First-principles data

WMoS$_3$Se (P3m1) was studied in DFT (LDA), where its computed band gap equals 0.7 eV.